First-principles data

With r2SCAN+rVV10, we obtain for HfCl4 adsorbed on a full inhibitor layer of trimethoxy(propyl)silane (bound by Si(nPr)(OMe)3 + H* → SiC5H13O2* + CH4O; 2.0 per nm²), less one molecule per cell, on amorphous WO3 with 4.1 × 10¹⁴ OH/cm² (model of W native oxide) (1.46 nm² cell) (remark: one patch of a glass that a learned potential made) a shortest Hf–O distance between the molecule and an inhibitor (Hf in the molecule, O in the inhibitor) of 2.35 Å, a d_min(Hf_molecule–O_surface) of 2.27 Å, an elevation of the precursor's Hf above the highest non-hydrogen atom of the undisturbed layer of -1.4 Å and a net molecular charge in the adsorbed state (Bader partitioning) of -0.05 e.